Computed values

CH2OH adsorbed on Ru(0001) precovered with 1.3 cod per nm², 1.59 nm² cell, cod: 1,5-cyclooctadiene by optB88-vdW//rev-vdW-DF2 (remark: the same calculation in rev-vdW-DF2 missed its lab check on clean surfaces; the clean surface's cell may differ in width) -> shift in adsorption energy vs. the clean surface (positive if weaker) 0.17 eV
Ni(iPr-amd)2 adsorbed on Ni/Si-terminated NiSi(111) precovered with 7.8 Ni per nm², 1.54 nm² cell, iPr-amd: N,N'-diisopropylacetamidinate by optB88-vdW//rev-vdW-DF2 (remark: the same calculation in rev-vdW-DF2 missed its lab check on clean surfaces; the surface itself rearranges; close to its periodic image, so may depend on the cell's size; it binds differently on the clean surface) -> shift in adsorption energy vs. the clean surface (positive if weaker) -0.75 eV
MoHCp(CO)3 adsorbed on Mo(110) precovered with 11.4 H per nm², supercell area of 1.75 nm² by rev-vdW-DF2 (remark: this method missed its lab check on clean surfaces; it may split as it lands; an adsorbed state may be short-lived) -> shift in adsorption energy vs. the clean surface (positive if weaker) 0.92 eV
HCO adsorbed on Rh(211) precovered with 1.7 acac per nm², 1.78 nm² cell, acac: acetylacetonate by RPBE//rev-vdW-DF2 (remark: the same calculation in rev-vdW-DF2 missed its lab check on clean surfaces; the clean surface's cell may differ in width) -> shift in adsorption energy vs. the clean surface (positive if weaker) -0.33 eV